Calculated properties

At the hybrid DFT (HSE06) level, the Si-vacancy pair (SiGa–VGa) in zinc-blende gallium phosphide (charge 0, spin 1, about Cs symmetry, nucleus: P with 3 Ga at 2.35 Å, with the most spin, mean of 2 alike) (remark: the isotropic part lacks core polarization) shows a weakest principal phosphorus-31 hyperfine coupling of 128 MHz, a median-magnitude eigenvalue of A(³¹P) of 131 MHz and a largest-magnitude eigenvalue of A(³¹P) of 436 MHz.

At the hybrid DFT (HSE06) level, interstitial hydrogen in amorphous indium hafnium oxide (In:Hf = 5:1) (EF − E_CBM = 0, Δμ = 0 with respect to ½H₂) (remark: a learned potential made the glass; not checked against measurements; some of its traps are shallow in r2SCAN, and may ionise in a larger cell) shows a formation energy spread (1σ) over sites at charge -1 of 0.50 eV.